{"compound": "Ge2SeTe", "space_group": "Pmc2_1", "method": "LDA", "remark": "doubtful: it includes the strain energy of another functional's geometry", "energy of formation [eV/atom]": -0.09}
{"compound": "Sc4Zn3Si", "space_group": "R-3m", "method": "r2SCAN+D3(BJ)", "remark": "doubtful: it includes the strain energy of another functional's geometry", "energy of formation [eV/atom]": -0.52}
{"compound": "HfZr5C3O2", "space_group": "Cm", "method": "MACE-MPA-0 (machine-learned potential)", "energy of formation [eV/atom]": -1.54}
{"compound": "Fe2IrRh6", "space_group": "C2/m", "method": "r2SCAN+rVV10", "remark": "doubtful: it includes the strain energy of another functional's geometry", "energy of formation [eV/atom]": -0.04}